Simulation summary

orthorhombic LaFeSi2 (Cmcm), (100) surface, film thickness 10.3 Å / PBEsol / magnetic moment: 0.18 μ_B/atom
FeCoSi, (010) film, ≈7-Å-thick layer / HSE06 / magnetic moment: 1.40 μ_B/atom
orthorhombic TlFeBr3 (Pnma), (001) surface, film thickness 22.6 Å / r2SCAN / magnetic moment: 0.80 μ_B/atom
monoclinic Mn2Pd3Au6 (C2/m) / WC / magnetic moment: 0.79 μ_B/atom
FeCo4, (0001) film, about 8 Å thick ({111} on the underlying cubic axes), with Mn for the outermost Co / LDA (VWN) / magnetic moment: 2.25 μ_B/atom
monoclinic Sr2FeTaO6 (P2_1/c), (010) surface, film thickness 5.6 Å / r2SCAN (remark: not the ground state) / magnetic moment: 0.50 μ_B/atom
tetragonal Ir2CoZn (I-4m2), (100) surface, film thickness 9.2 Å / HSE12s / magnetic moment: 0.67 μ_B/atom
inverse trirutile WV2O6, (001) surface, film thickness 12.9 Å / HSE06 / magnetic moment: 0.44 μ_B/atom